First-principles data

[DFT-PBEsol] LaGa6AlN8 (space group P-42m): formation energy = -0.7 eV per atom